Task: estimate the transition-state theory on r²SCAN+rVV10 result for the reaction O-H* + Hf(OtBu)4 → O-Hf(OtBu)3* + tBuOH (Hf(OtBu)4 = tetrakis(tert-butoxo)hafnium) at a full inhibitor layer of (dimethylamino)trimethylsilane (bound by SiMe3(NMe2) + H* → SiC3H9* + C2H7N; 2.8 per nm²) on amorphous SiO2 surface with an OH density of 4.1 nm⁻² (10 Pa gas pressure, 1.45 nm² cell) (remark: not checked against measurements; from a constrained structure, not a true saddle; one patch of a glass that a learned potential made; the slab has a lower form; with estimated vibrations).
Answer: Arrhenius activation energy of the reaction from the adsorbed state at 250 °C 2.14 eV, log10 of the pre-exponential factor for the reaction from the adsorbed state in s⁻¹ at 250 °C 8.7, log10 of the rate constant from the adsorbed state in s⁻¹ at 250 °C -11.9 and log10 of the probability of reaction per gas-surface collision at 250 °C -25.9